LDA predicts that the (100) surface of Nb3Ni5Sb5 (C2) (4.6 Å film) has a vacuum work function of 4.29 eV.